Within r²SCAN+rVV10, C₈H₈FNO in Cc is found to have an energy separation between the two highest valence bands of 0.00 eV.
Pr4Si2O7Se3 in I41/amd was studied in DFT (r2SCAN), where its energy separation between the two highest valence bands equals 0.10 eV.
lanthanum bismuth oxide (La₃BiO₃) in C2/m was studied in DFT (r2SCAN), where its energy separation between the two highest valence bands equals 0.00 eV.
Within DFT (r2SCAN), rubidium aluminum fluoride (Rb₃AlF₆) in C2/m is found to have an energy separation between the two highest valence bands of 0.00 eV.
hydrochlorothiazide form I (C₇H₈ClN₃O₄S₂) was studied in r²SCAN+rVV10, where its energy separation between the two highest valence bands equals 0.00 eV.
cesium zirconium selenide (Cs₂ZrSe₃) in Cmcm was studied in r²SCAN+rVV10, where its energy separation between the two highest valence bands equals 0.09 eV.
Within r²SCAN+rVV10, barium strontium gold antimonide (BaSrAuSb) in F4̄3m is found to have an energy separation between the two highest valence bands of 0.84 eV.
cesium magnesium actinium fluoride (CsMgAcF₆) in Imma was studied in DFT (r2SCAN), where its energy separation between the two highest valence bands equals 0.00 eV.
thallium promethium samarium selenide (Tl₂PmSmSe₄) in P2/m was studied in r²SCAN+rVV10, where its energy separation between the two highest valence bands equals 0.83 eV.
Zr(BH4)4 in P-43m was studied in r²SCAN+rVV10, where its energy separation between the two highest valence bands equals 0.37 eV.
RbCd₄AsP₂ in R3̄m was studied in r²SCAN+rVV10, where its energy separation between the two highest valence bands equals 0.00 eV.
thallium lead oxide (Tl₂PbO₄) in Fd3̄m was studied in DFT (r2SCAN), where its energy separation between the two highest valence bands equals 0.00 eV.
gallium aluminum oxide (GaAl₇O₁₂) in R3̄ was studied in DFT (r2SCAN), where its energy separation between the two highest valence bands equals 0.00 eV.
C12H12Cl4N2O2U in P-1 was studied in r²SCAN+rVV10, where its energy separation between the two highest valence bands equals 0.10 eV.
Within DFT (r2SCAN), Na₂ZrSeS₂ in C2/m is found to have an energy separation between the two highest valence bands of 0.00 eV.
Within DFT (r2SCAN), rubidium sodium silver hydride (Rb₃NaAg₂H₆) in P3̄m1 is found to have an energy separation between the two highest valence bands of 0.17 eV.
cesium strontium niobium oxide (CsSrNbO₄) in P2₁/m was studied in DFT (r2SCAN), where its energy separation between the two highest valence bands equals 0.09 eV.
Within DFT (r2SCAN), potassium bismuth tungsten oxide (KBiW₂O₈) in C2/c is found to have an energy separation between the two highest valence bands of 0.62 eV.
potassium thallium antimonide (K₆Tl₂Sb₃) in C2/c was studied in r²SCAN+rVV10, where its energy separation between the two highest valence bands equals 0.00 eV.
strontium lead tin sulfide (Sr₃Pb₃SnS₈) in R3̄m was studied in r²SCAN+rVV10, where its energy separation between the two highest valence bands equals 0.23 eV.
strontium hafnium zirconium oxide (Sr₄HfZr₃O₁₂) in P1̄ was studied in DFT (r2SCAN), where its energy separation between the two highest valence bands equals 0.00 eV.
TiP₂O₇ in P2₁/c was studied in DFT (r2SCAN), where its energy separation between the two highest valence bands equals 0.00 eV.
Within DFT (r2SCAN), RbSrPO₄ in P2₁/m is found to have an energy separation between the two highest valence bands of 0.00 eV.
Within r²SCAN+rVV10, potassium erbium hafnium selenide (K₂Er₂HfSe₆) in C2/m is found to have an energy separation between the two highest valence bands of 0.01 eV.
Cs3SnF7 in P4/mbm was studied in DFT (r2SCAN), where its energy separation between the two highest valence bands equals 0.00 eV.
copper chromium sulfide (Cu₂CrS₄) in I4̄2m was studied in r²SCAN+rVV10, where its energy separation between the two highest valence bands equals 0.06 eV.
LiInP2O7 in P21 was studied in DFT (r2SCAN), where its energy separation between the two highest valence bands equals 0.00 eV.
Within DFT (r2SCAN), thallium gallium fluoride (TlGaF₄) in C2/c is found to have an energy separation between the two highest valence bands of 0.05 eV.
potassium erbium zirconium selenide (K₃Er₃ZrSe₈) in R3̄m was studied in r²SCAN+rVV10, where its energy separation between the two highest valence bands equals 0.00 eV.
Within DFT (r2SCAN), anti-B-sesquioxide-type Mg3N2 in C2/m is found to have an energy separation between the two highest valence bands of 0.00 eV.
Within r²SCAN+rVV10, C₁₆H₂₀O in P2₁ is found to have an energy separation between the two highest valence bands of 0.00 eV.
Within DFT (r2SCAN), CaTi₂O₂(PO₄)₂ in Fdd2 is found to have an energy separation between the two highest valence bands of 0.34 eV.